DFT results

| formula | space group | system | functional | remark | result |
|---|---|---|---|---|---|
| monoclinic SrPb4O5 | C2/m, No. 12 | - | DFT (PBEsol) | doubtful | mean electron effective mass 0.29 m_e |
| B2 CoFe | - | +4.5% biaxial strain in the (110) plane | r2SCAN meta-GGA | - | mean in-plane stress, positive in tension 15.03 GPa |
| orthorhombic Cd3STe2 | Imm2, No. 44 | - | WC | - | mean electron effective mass 0.07 m_e |
| tetragonal BaCaAg2Te2F2 | P4mm, No. 99 | - | mTASK | - | computed band gap 2.90 eV |
| monoclinic Ir4Mn | C2/m, No. 12 | at 8 GPa | vdW-DF-C09 | - | net magnetic moment 0.00 μB/atom |
| Ti2GaC MAX phase | - | +2.4% uniaxial strain along [0001] | r2SCAN meta-GGA | - | mean transverse strain -0.379 % |
| trigonal ZrSnPtS6 | P3m1, No. 156 | - | rev-vdW-DF2 | - | hole mass (harmonic mean over directions) 1.327 m_e |
| rhombohedral Mg5Hg2Se7 | R3m, No. 160 | - | DFT (PBEsol) | - | mean electron effective mass 0.09 m_e |
| rhombohedral Ti2NbCo6Ni3 | R3m, No. 160 | - | SevenNet-l3i5 (machine-learned potential) | - | elastic constant C44 50.13 GPa; Poisson's ratio (Hill average) 0.360; longitudinal speed of sound in a polycrystal 5.526 km/s; transverse speed of sound in a polycrystal 2.588 km/s; elastic Debye temperature 381.0 K |
| Ti2InAl | P4/mmm | - | r2SCAN meta-GGA | - | volume 17.5 Å³/atom |
| β-PbO | Pbcm | +3.6% biaxial strain in the (100) plane, other dimensions held | MGGAC | - | hole mass (harmonic mean over directions) 7.170 m_e |
| trigonal W3MoS7Te | P3m1, No. 156 | - | DFT-LDA | doubtful: the gap is so narrow that the bands may be inverted | hole mass (harmonic mean over directions) 1.147 m_e |
| monoclinic Mo5Ni2 | C2/m, No. 12 | - | DFT (PBEsol) | - | lowest optical phonon at the zone centre (negative if imaginary) -70.36 cm⁻¹ |
| rhombohedral RaCrF6 | R-3m, No. 166 | - | r2SCAN meta-GGA | - | net magnetic moment 0.25 μB/atom |
| orthorhombic Ta6CAs5 | Amm2, No. 38 | - | optPBE-vdW | - | volume 17.8 Å³/atom |
| orthorhombic In2B4N3As3 | Amm2, No. 38 | - | rVV10 | - | formation energy 0.43 eV/atom |